Simulation summary

compound  system  theory  remark  energy of reactive adsorption from the gas phase, negative for exothermic adsorption [eV]
butanal adsorbed on α-cristobalite SiO2(101) with 2.4 OSiMe3 and 2.4 OH per nm²  coverage 0.61 per nm², reacted: C5H11O (with CH3 from the surface, on Si)  r2SCAN+rVV10  not checked against measurements; one of several forms of this termination; other products may be lower  -1.93
acetic acid adsorbed on bare monoclinic HfO2(-111)  coverage 0.76 per nm², reacted: split into C2H3O2 (on Hf) and H (on O), 1 O-H bond opened  HSE06-D3//r2SCAN+rVV10  other products may be lower  -2.88
NH2 adsorbed on Si(100)-(2×1), with one H on each dimer atom  coverage 0.85 per nm², reacted: its N on 2 Si, inserted into a surface bond, and in the surface 1 Si-Si bond opened  r2SCAN+rVV10  not checked against measurements; electrons probably enter the slab's conduction band, so it's sensitive to the cell and method; other products may be lower  -2.10